Calculated properties

PbSnS2(10-10) in P-3m1, trigonal, slab thickness = 11.9 Å | HSE06 (remark: doubtful: the cells may differ in a second way, such as a distortion that only some of them made, so their differences needn't come from the stated change) | calculated minimum direct band gap: 1.394 eV
SnH2F2 in P21, monoclinic, two-dimensional crystal, layer count 2 | HSE06+D3(BJ) | calculated minimum direct band gap: 5.356 eV